PBEsol+DMFT gives rhombohedral CaNiO₃ (R-3c) a largest local d moment surviving at long times in the paramagnet of 0.000 Bohr magnetons and a max. instantaneous d moment of 1.210 Bohr magnetons.